Simulation summary

According to HSE, a nitrogen–nitrogen defect pair (N$_{\mathrm{O}}$–N$_{\mathrm{O}}$) in corundum (Al$_2$O$_3$) (charge +1, spin 1/2, about C1 symmetry, nucleus: Al with 5 O at 1.84 to 1.98 Å and 1 N at 2.00 Å, 2.83 Å from the atom with the most spin) (remark: the isotropic part lacks core polarization) has a smallest-magnitude principal value of the ²⁷Al hyperfine tensor of 57.7 MHz, an aluminum-27 A-tensor principal value ranked second by magnitude of 58.4 MHz and a ²⁷Al principal hyperfine constant A$_{ii}$ (largest in magnitude) of 77.9 MHz.
According to HSE, antisite aluminum on the nitrogen sublattice (Al$_{\mathrm{N}}$) in w-AlN (charge +3, spin 1/2, about C1 symmetry, nucleus: Al with 4 N at 1.84 to 1.90 Å, 4.57 Å from the atom with the most spin) (remark: this charge is never the stable one; the isotropic part lacks core polarization) has a smallest-magnitude principal value of the ²⁷Al hyperfine tensor of 15.4 MHz, an aluminum-27 A-tensor principal value ranked second by magnitude of 15.5 MHz and a ²⁷Al principal hyperfine constant A$_{ii}$ (largest in magnitude) of 19.7 MHz.